When a complex of a native O interstitial and a native O interstitial in Hf1 O2 (Pca2₁) (C1-symmetric defect at the 3-fold O site, q = -4) is calculated with HSE06 at r2SCAN's lattice, the average O–Hf bond length (3 bonds) for the defect O atom farther from its nearest Hf is 2.059 angstrom and the average distance to 2 neighbouring Hf atoms from the defect O whose closest Hf is nearer is 2.044 angstrom.